{"compound": "Fe3AlF12", "space_group": "C2", "method": "a test of r²SCAN+U's magnetic order (no splitting calculated)", "remark": "not an altermagnet", "mean altermagnetic splitting in HSE06 [eV]": 0.000}
{"compound": "triclinic TlRuO4", "space_group": "P-1, no. 2", "method": "r²SCAN+U", "volume [Å³ per atom]": 12.3}
{"compound": "orthorhombic CuSc2O3(TeO3)", "space_group": "Pbcm, no. 57", "method": "r²SCAN+rVV10", "density [g/cm³]": 5.10, "energy above competing phases [meV/atom]": 125, "cohesive energy [eV/atom]": 5.58}
{"compound": "monoclinic ScAs3Se6", "space_group": "C2/c, no. 15", "method": "r²SCAN+rVV10", "energy of formation [eV per atom]": -0.59}
{"compound": "Sr2AlSbO5", "space_group": "Pc", "method": "r2SCAN", "density [g/cm³]": 4.66, "energy above competing phases [meV/atom]": 35, "cohesive energy [eV/atom]": 5.41}
{"compound": "monoclinic ScAl3B4O12", "space_group": "C2, no. 5", "method": "r2SCAN", "shear modulus [GPa]": 150, "Young's modulus [GPa]": 373}
{"compound": "orthorhombic Y2CoSnO6", "space_group": "Pmc21, no. 26", "method": "r²SCAN+U+rVV10", "net moment [μB per atom]": 0.00}
{"compound": "tetragonal Cu3In2Ga3P2S6", "space_group": "P-4m2, no. 115", "method": "r²SCAN+rVV10", "net moment [μB per atom]": 0.00}
{"compound": "trigonal Sc2Ge2Te5", "space_group": "P-3m1, no. 164", "method": "r²SCAN+rVV10", "net moment [μB per atom]": 0.00}
{"compound": "Bi3Fe2SbO10", "space_group": "Pnnm", "method": "r²SCAN+U+rVV10", "volume [Å³ per atom]": 13.2}
{"compound": "VCu3P2", "space_group": "Pmc21", "method": "r²SCAN+rVV10", "computed band gap [eV]": 0.00}
{"compound": "hexagonal MnZn2", "space_group": "P6/mmm, no. 191", "method": "r2SCAN", "largest atomic moment [μB]": 3.89, "magnetisation [T]": 0.00, "size of the spin polarisation at Fermi level [%]": 0.00, "lead of parallel spins over the best other order [meV per magnetic atom]": -31.1}
{"compound": "orthorhombic FeCo2Os", "space_group": "Cmcm, no. 63", "method": "PBEsol", "shear modulus [GPa]": 157, "Young's modulus [GPa]": 400}
{"compound": "trigonal WO3 (tungsten trioxide)", "space_group": "P31c, no. 159", "system": "(10-10)-oriented surface", "method": "r²SCAN+rVV10", "ionization potential [eV]": 8.54}
{"compound": "BaGa2TiO6", "space_group": "R-3m", "method": "r2SCAN", "computed band gap [eV]": 1.77}
{"compound": "monoclinic BaBeB4O8", "space_group": "P21, no. 4", "method": "r2SCAN", "volume [Å³ per atom]": 9.0}
{"compound": "orthorhombic NiFe2O4 (nickel ferrite)", "space_group": "Pmma, no. 51", "measured": "NiFe2O4 (trevorite, spinel, Fd-3m): density = 5.165 g/cm³ (natural mineral)", "method": "r²SCAN+U", "density [g/cm³]": 5.26, "energy above competing phases [meV/atom]": 80}
{"compound": "monoclinic Ga2SiO5", "space_group": "P21/c, no. 14", "method": "r2SCAN", "net moment [μB per atom]": 0.00}
{"compound": "CrTh2N3", "space_group": "Immm", "method": "PBEsol+DMFT at 600 K, paramagnetic", "instantaneous local moment by DMFT [μB]": 3.19, "lasting local moment by DMFT [μB]": 2.90, "paramagnet's gap by DMFT [eV]": 0.0}
{"compound": "NbSe", "space_group": "P4/nmm", "method": "r²SCAN+rVV10", "net moment [μB per atom]": 0.00}
{"compound": "hexagonal BaCr2ReO6", "space_group": "P6322, no. 182", "method": "r²SCAN+U", "volume [Å³ per atom]": 14.5}
{"compound": "triclinic Ni2FeF7", "space_group": "P-1, no. 2", "method": "r²SCAN+U", "computed band gap [eV]": 3.33}
{"compound": "monoclinic NiTi2V2N3", "space_group": "P21/m, no. 11", "method": "r2SCAN", "density [g/cm³]": 6.18, "energy above competing phases [meV/atom]": 58, "states at Fermi level [per eV per atom]": 0.49}
{"compound": "tetragonal Ba2Sm2Zn2MnFeO10", "space_group": "P-4m2, no. 115", "method": "r2SCAN", "remark": "4f moments left out", "net moment [μB per atom]": 0.00}
{"compound": "orthorhombic TaMn2Fe6 (101) surface", "space_group": "Imm2, no. 44", "method": "r2SCAN", "surface energy [J/m²]": 2.40}
{"compound": "Cs3AgI2", "space_group": "P-3m1", "method": "r2SCAN", "volume [Å³ per atom]": 47.8}
{"compound": "monoclinic La14Cr14O39", "space_group": "C2, no. 5", "method": "r²SCAN+U", "largest atomic moment [μB]": 2.67, "magnetisation [T]": 0.00, "lead of parallel spins over the best other order [meV per magnetic atom]": -160}
{"compound": "WFe3C", "space_group": "P4/mmm", "method": "r2SCAN", "bulk modulus [GPa]": 235}
{"compound": "BaAgCuSiSe4", "space_group": "I-4", "method": "r²SCAN+rVV10", "energy of formation [eV per atom]": -0.90}
{"compound": "CsPbBSe3", "space_group": "P63/mmc", "method": "r²SCAN+rVV10", "net moment [μB per atom]": 0.00}
{"compound": "trigonal YIn3N4", "space_group": "P3m1, no. 156", "method": "r2SCAN", "volume [Å³ per atom]": 15.5}
{"compound": "monoclinic Ag26W7O34", "space_group": "P2, no. 3", "method": "DD-r²SCANH with r²SCAN's spin-orbit coupling", "computed band gap [eV]": 1.72}